First-principles data

YPd5Al4 (space group P4/mmm), -1.5% uniaxial strain along [100] | MACE-MPA-0 (machine-learned potential) | mean atomic volume: 15.7 A^3/atom
ScInAl2O6 (space group Cm) | r2SCAN | mean atomic volume: 10.6 A^3/atom
In2Ga5PSb6 (space group No. 160) | PET-OMAD-S (machine-learned potential) | mean atomic volume: 28.9 A^3/atom
InTlH6 (space group No. 225) | PBEsol | mean atomic volume: 14.4 A^3/atom
ordered LaAs0.8Sb0.2 (space group No. 139) | PET-OMat-S (machine-learned potential) | mean atomic volume: 30.8 A^3/atom
Ba4P2S (space group Fd-3m) | PBEsol | mean atomic volume: 40.6 A^3/atom
Tl2SrZn2S4 (space group C2/m) | r2SCAN | mean atomic volume: 25.5 A^3/atom
Li2Ga3AlIn2 (space group Immm) | SevenNet-l3i5 (machine-learned potential) | mean atomic volume: 19.2 A^3/atom